Simulation summary

[r2SCAN] CdZnS2 [Pna21]: crystal density = 4.51 g cm⁻³, energy above the convex hull of competing phases = 6 meV per atom, cohesive energy of the solid = 3.00 eV per atom